- Rb3Ce2ScSe6 (rubidium cerium scandium selenide) in C2/m: r2SCAN+rVV10 formation energy -1.9 eV per atom
- PbN2Cl2 in C2/m: r2SCAN+rVV10 formation energy -0.8 eV per atom
- SrO in P63/mmc: r²SCAN formation energy -2.9 eV per atom [measured: SrO (Fm-3m): formation enthalpy -141.2 kcal/mol (heat of oxidation per mole of metal)]
- Lu3Tl5 in Cmcm: r²SCAN formation energy -0.2 eV per atom
- double perovskite Sr2ScNbO6 in P2_1/c: r²SCAN formation energy -3.4 eV per atom
- La2TmCuS5 (lanthanum thulium copper sulfide) in Cmc2_1: r²SCAN formation energy -2.1 eV per atom
- Hf2ZrNi2Pd2As4 in Pm: r²SCAN formation energy -0.9 eV per atom
- Zr-V-Mo compound ZrV4Mo5 in P4/mmm: r²SCAN formation energy -0.1 eV per atom